First-principles data

GGA-PBE run on IrPt3Ge2Si2 (Pm) finished: DOS near E_F (about ±0.4 eV) = 0.266 states/eV per atom
GGA-PBEsol run on (010)-oriented β-tungsten diphosphide surface, 22.3 Å film finished: specific surface energy = 1.71 J m-2
GGA-PBEsol run on TiWO5 (Pmn21) finished: frequency of the lowest Γ-point optical mode (negative values denote imaginary frequencies) = 23.47 cm⁻¹
LDA run on zinc silicate (Zn2SiO4) (Pbam, no. 55), (010) face, 4.7 Å film finished: IP = 5.21 eV